First-principles data

According to GGA-PBE, ordered Sn0.5Si0.5C (P3m1, #156) (P3m1 order with 38% unlike pairs) has a calculated bandgap energy of 1.14 eV.
At the GGA-PBE level, VHfO4 (Cmmm, #65) (-1% uniaxial strain along [001]) shows a unit cell dimension a of 6.606 Å, a lattice constant b of 6.677 Å, a lattice parameter c of 3.089 Å, a mass per unit volume of 7.152 g cm⁻³, an avg. NN distance r_NN of 1.970 Å and a shortest Hf–neighbor distance in the first coordination shell of 2.064 Å.
At the HSE06@PBE level, Li4RbCsCl6 (C2/m, #12) (-1% biaxial strain in the (001) plane) shows a calculated minimum direct band gap of 6.471 eV.
According to GGA-PBE, NiScP (Pnma, #62) has a cell volume per atom of 14.1 Å3/atom.
At the GGA-PBEsol level, AlScLa2O6 (P-6m2, #187) shows a cell volume per atom of 14.1 Å3/atom.
According to GGA-PBE, Co4YC4 (P4_2/nmc, #137) has an E_form of 0.14 eV atom⁻¹.
At the PBE+U level, SrNi3Mn4O12 (Im-3) shows an E_form of -1.75 eV atom⁻¹.
According to PET-OMat-S (machine-learned potential), MnFe3Pt2Co2 (Pmmm) has a cell volume per atom of 12.9 Å3/atom.